Relaxed structures from a DFT study of the reaction O3* → O2* + O* on Rh(211) precovered with 7.5 O per nm²

They can include metastable forms and reference structures, such as a clean host or a free molecule. Learned potentials proposed many of the starting structures, and made any amorphous part.

A slab (O8Rh72), relaxed in rev-vdW-DF2 with the first 36 atoms held:
80
Lattice="10.4379 0 0 -2.0876 10.227 0 0 0 25" pbc="T T F"
Rh 9.394 0.852 6
Rh 7.307 2.557 6
Rh 5.219 4.261 6
Rh 3.131 5.966 6
Rh 1.044 7.67 6
Rh -1.044 9.375 6
Rh 3.479 0 6.778
Rh 1.392 1.704 6.778
Rh -0.696 3.409 6.778
Rh 7.654 5.114 6.778
Rh 5.567 6.818 6.778
Rh 3.479 8.523 6.778
Rh 5.915 0.852 7.556
Rh 3.827 2.557 7.556
Rh 1.74 4.261 7.556
Rh -0.348 5.966 7.556
Rh 8.002 7.67 7.556
Rh 5.915 9.375 7.556
Rh 0 0 8.334
Rh 8.35 1.704 8.334
Rh 6.263 3.409 8.334
Rh 4.175 5.114 8.334
Rh 2.088 6.818 8.334
Rh 0 8.523 8.334
Rh 2.436 0.852 9.112
Rh 0.348 2.557 9.112
Rh 8.698 4.261 9.112
Rh 6.611 5.966 9.112
Rh 4.523 7.67 9.112
Rh 2.436 9.375 9.112
Rh 6.959 0 9.89
Rh 4.871 1.704 9.89
Rh 2.783 3.409 9.89
Rh 0.696 5.114 9.89
Rh -1.392 6.818 9.89
Rh 6.959 8.523 9.89
Rh 3.13 5.952 10.637
Rh 1.057 7.665 10.619
Rh -1.043 9.365 10.622
Rh 9.395 0.826 10.667
Rh 7.308 2.54 10.689
Rh 5.221 4.246 10.662
Rh 1.375 1.69 11.424
Rh 7.64 5.118 11.42
Rh 5.558 6.804 11.408
Rh 3.483 8.506 11.42
Rh 1.389 10.221 11.406
Rh 9.706 3.39 11.463
Rh 5.9 0.867 12.17
Rh 3.83 2.57 12.168
Rh 1.738 4.283 12.158
Rh -0.355 5.981 12.179
Rh 7.993 7.655 12.184
Rh 5.885 9.369 12.163
Rh 0.063 8.515 12.896
Rh 4.132 5.08 13.001
Rh 2.085 6.802 13.003
Rh -1.989 10.176 13.034
Rh 8.431 1.633 13.102
Rh 6.213 3.35 13.095
Rh 2.429 0.824 13.73
Rh 4.467 7.627 13.736
Rh 2.401 9.277 13.729
Rh 0.34 2.577 13.751
Rh 8.652 4.273 13.807
Rh 6.558 6.008 13.859
Rh 2.781 3.468 14.521
Rh 0.729 5.234 14.497
Rh 6.827 0.056 14.597
Rh 4.794 1.657 14.558
Rh -1.268 7.156 14.628
Rh 6.822 8.619 14.619
O 6.89 4.227 14.709
O 8.625 0.55 14.85
O -1.706 9.056 14.778
O 5.646 7.165 15.248
O -1.045 5.394 15.344
O 3.04 1.721 15.413
O 1.008 3.488 15.397
O 3.015 10.064 15.428
